DFT results

Gd6TeO12 in R-3, rhombohedral
functional: r²SCAN
Debye temperature ΘD from the average sound velocity: 411.2 K